First-principles data

According to PBE0-D3(BJ)/SMD//B3LYP-D4, the aqueous cleavage of the Si-Si bond of SiF2-Si on an edge of a ten-atom cage cut from silicon and capped with H, as on a (100) face (a cluster model of silicon) by F⁻ (3 further explicit waters, etchant at 1 mol/L, associative path) (remark: this method missed its lab check) has a reactant-complex free energy at 25 °C, referenced to the free reactants of 34.2 kJ/mol, a free energy of intermediate 1 (adduct) at 25 °C with respect to the separated reactants of 4.7 kJ/mol, a Gibbs energy of the second transition state relative to the separated reactants (Si-O forms and Si-Si breaks, 25 °C) of 51.7 kJ/mol, a second-intermediate free energy referenced to the free reactants (bond broken, entering group bonded to the centre, 25 °C) of 32.8 kJ/mol, a G_rel of the 3rd TS (H transfer, T = 25 °C, zero at separated reactants) of 33.9 kJ/mol and a ΔGPC relative to isolated reactants (T = 25 °C) of -74.3 kJ/mol. According to ωB97M-V/C-PCM//B3LYP-D4, the aqueous cleavage of the Si-F bond of Si(SiH3)3-F (a cluster model of silicon after a halogen's etch) by water (helped by F⁻) (3 further explicit waters, etchant at 1 mol/L, associative path) (remark: this method missed its lab check) has a reactant-complex free energy at 25 °C, referenced to the free reactants of 21.4 kJ/mol, a ΔG(separated reactants → TS1) for Si-O formation with 2 H transfers at 25 °C of 44.0 kJ/mol, a ΔG(INT) vs. separated reactants (adduct, 25 °C) of 32.2 kJ/mol, a ΔG(isolated reactants → transition state 2) for cleavage of the Si–F bond at 25 °C of 48.3 kJ/mol and a ΔGPC relative to isolated reactants (T = 25 °C) of 18.2 kJ/mol. At the PBE0-D3(BJ)/SMD//B3LYP-D4 level, the aqueous reaction of water with the SiBN model cluster Si(NH2)3-NHBH2 that breaks the Si–N bond (+3 explicit H2O, pure H2O, associative) (remark: this method missed its lab check) shows a reactant-complex free energy at 25 °C, referenced to the free reactants of 5.3 kJ/mol, a Gibbs free energy change at 25 °C from the separated reactants to transition state 1 (Si-O bond-forming step) of 71.6 kJ/mol, a free energy of intermediate 1 (adduct) at 25 °C with respect to the separated reactants of -14.9 kJ/mol, a Gibbs free energy of TS2 (Si–O bond formation with H transfer) relative to the separated reactants at 25 °C of 68.4 kJ/mol, a ΔG(separated reactants → adduct Int2) at 25 °C of -11.1 kJ/mol and a ΔG(TS3, Si–N cleavage + H transfer) vs. separated reactants at 25 °C of 64.1 kJ/mol. According to LC-ωPBE-D3(BJ)/SMD//B3LYP-D4, the aqueous cleavage of the Si-O bond of Si-OH at a corner of the cube Si8O12, whose other corners bear H (a cluster model of SiO2) by HF (3 further explicit waters, etchant at 1 mol/L, associative path) (remark: this method missed its lab check) has a reactant-complex free energy at 25 °C, referenced to the free reactants of 20.3 kJ/mol, a ΔG(INT) vs. separated reactants (adduct, 25 °C) of 7.8 kJ/mol, a ΔG(isolated reactants → transition state 2) for cleavage of the Si–O bond at 25 °C of 52.1 kJ/mol and a ΔGPC relative to isolated reactants (T = 25 °C) of 21.4 kJ/mol.